Simulation summary

We ran r²SCAN on Sr3Pd3Cu2 (Cmcm) and found that its 4d-projected electron count per Pd site in the occupied bands is 9.7, its palladium 4d band centre (filled states only, Fermi level at zero) is -2.64 eV, its 3d-projected electron count per Cu site in the occupied bands is 9.8 and its copper 3d band centre (filled states only, Fermi level at zero) is -2.49 eV. When LaIrCu4 (Cmmm) is calculated with r²SCAN, the 5d-projected electron count per La site in the occupied bands is 2.3, the lanthanum 5d band centre (filled states only, Fermi level at zero) is -3.21 eV, the 4f-projected electron count per La site in the occupied bands is 0.2, the lanthanum 4f band centre (filled states only, Fermi level at zero) is -2.27 eV, the 5d-projected electron count per Ir site in the occupied bands is 8.2 and the iridium 5d band centre (filled states only, Fermi level at zero) is -2.48 eV. We ran r²SCAN on RbAg3SeS (C2/m) and found that its 4p-projected electron count per Rb site in the occupied bands is 6.0, its occupied Rb 4p band center relative to the valence band maximum is -11.28 eV, its 4d-projected electron count per Ag site in the occupied bands is 9.8, its occupied Ag 4d band center relative to the valence band maximum is -3.97 eV, its 4p-projected electron count per Se site in the occupied bands is 5.0 and its occupied Se 4p band center relative to the valence band maximum is -2.60 eV. When La3GaN (Imma) is calculated with r2SCAN+rVV10, the 4p-projected electron count per Ga site in the occupied bands is 2.3, the gallium 4p band centre (filled states only, Fermi level at zero) is -1.14 eV, the 2p-projected electron count per N site in the occupied bands is 3.9 and the nitrogen 2p band centre (filled states only, Fermi level at zero) is -3.11 eV. We ran r²SCAN on Hf3Ti7Ga3Sb3 (P-62m) and found that its 5d-projected electron count per Hf site in the occupied bands is 3.2, its hafnium 5d band centre (filled states only, Fermi level at zero) is -2.13 eV, its 3d-projected electron count per Ti site in the occupied bands is 2.9, its titanium 3d band centre (filled states only, Fermi level at zero) is -1.41 eV, its 4s-projected electron count per Ga site in the occupied bands is 1.2 and its gallium 4s band centre (filled states only, Fermi level at zero) is -6.66 eV. When ZnMn4O8 (R-3m) is calculated with r2SCAN+U, the 3d-projected electron count per Zn site in the occupied bands is 9.9, the occupied Zn 3d band center relative to the valence band maximum is -6.00 eV, the 3d-projected electron count per Mn site in the occupied bands is 4.9, the occupied Mn 3d band center relative to the valence band maximum is -5.05 eV, the 2p-projected electron count per O site in the occupied bands is 5.0 and the occupied O 2p band center relative to the valence band maximum is -4.79 eV. When Ti2TaSe6 (P-31m) is calculated with r2SCAN+rVV10, the 3d-projected electron count per Ti site in the occupied bands is 2.7, the titanium 3d band centre (filled states only, Fermi level at zero) is -3.01 eV, the 5d-projected electron count per Ta site in the occupied bands is 3.7, the 4p-projected electron count per Se site in the occupied bands is 4.4 and the selenium 4p band centre (filled states only, Fermi level at zero) is -3.37 eV. When Nb3SeIBr3Cl3 (P3m1) is calculated with r2SCAN+rVV10, the 4d-projected electron count per Nb site in the occupied bands is 4.0, the occupied Nb 4d band center relative to the valence band maximum is -2.57 eV, the 4p-projected electron count per Se site in the occupied bands is 4.2, the occupied Se 4p band center relative to the valence band maximum is -2.62 eV, the 5p-projected electron count per I site in the occupied bands is 5.2 and the occupied I 5p band center relative to the valence band maximum is -2.68 eV. We ran r²SCAN on ZnTiSb(PO4)3 (R3c) and found that its 5p-projected electron count per Sb site in the occupied bands is 1.4, its occupied Sb 5p band center relative to the valence band maximum is -5.43 eV, its 3p-projected electron count per P site in the occupied bands is 1.0, its occupied P 3p band center relative to the valence band maximum is -6.51 eV, its 2p-projected electron count per O site in the occupied bands is 5.0 and its occupied O 2p band center relative to the valence band maximum is -4.34 eV. When Mg5PdIn2Ga2 (P4/mbm) is calculated with r²SCAN, the 4d-projected electron count per Pd site in the occupied bands is 9.7, the palladium 4d band centre (filled states only, Fermi level at zero) is -3.44 eV, the 5s-projected electron count per In site in the occupied bands is 1.4, the indium 5s band centre (filled states only, Fermi level at zero) is -5.18 eV, the 5p-projected electron count per In site in the occupied bands is 2.4 and the indium 5p band centre (filled states only, Fermi level at zero) is -3.02 eV. We ran r²SCAN on Zr6Pd5Cu (P-1) and found that its 4d-projected electron count per Zr site in the occupied bands is 3.0, its zirconium 4d band centre (filled states only, Fermi level at zero) is -2.16 eV, its 4d-projected electron count per Pd site in the occupied bands is 9.2, its palladium 4d band centre (filled states only, Fermi level at zero) is -3.81 eV, its 3d-projected electron count per Cu site in the occupied bands is 9.7 and its copper 3d band centre (filled states only, Fermi level at zero) is -3.19 eV. We ran r²SCAN on Na4CuIn3O8 (C2/m) and found that its 2p-projected electron count per O site in the occupied bands is 5.0 and its occupied O 2p band center relative to the valence band maximum is -2.12 eV.